DFT results

Task: estimate the GGA-PBEsol result for chalcopyrite MgSiAs2 (at p = 2 GPa) (remark: doubtful).
Answer: average high-frequency dielectric constant 10.15 and polarization-averaged long-wavelength refractive index 3.186

Q: What does LDA give for MnCoNiCd (space group F-43m)?
A: The near-Fermi-level density of states (DOS, window half-width ≈ 0.2 eV) is 0.641 states/eV per atom, the mean magnitude of the group velocity on the Fermi surface is 2.200 10⁵ m/s, the spin polarization near the Fermi level is 47.02 % and the largest local magnetic moment (spin contribution) is 2.886 μ_B.

Task: estimate the HSE06+BSE result for SiHF3 (space group #36) (at p = 3 GPa).
Answer: binding energy E_bind of the lowest momentum-direct exciton 2.696 eV, photon energy of the first optically allowed exciton resonance 7.638 eV and refractive index n at 589 nm with electron-hole interaction 1.489

Task: estimate the rVV10 result for SrBi2O4 (strontium bismuth oxide) (space group #12) (-0.75% biaxial strain parallel to (100)).
Answer: volume per atom 18.3 Å³/atom

Q: What does mTASK give for AgHg2GaS4 (silver mercury gallium sulfide) (space group #121) (+2% (001) biaxial strain, out-of-plane dimension fixed)?
A: The calculated minimum direct band gap is 1.113 eV.

Task: estimate the PET-OMat-S+D3(BJ) (machine-learned potential) result for Au3NbSeS2Te (space group Cm).
Answer: formation enthalpy -0.25 eV per atom

Task: estimate the OFR2 result for Al2CS (space group #122).
Answer: average electron effective mass 0.33 mₑ

Task: estimate the r²SCAN result for half-Heusler NbIrGe (space group F-43m).
Answer: K0 207 GPa